First-principles data

With DFT-PBEsol, we obtain for rhombohedral ordered Cd0.6Hg0.4Se [R3m, rhombohedral] a calculated band gap of 0.00 eV.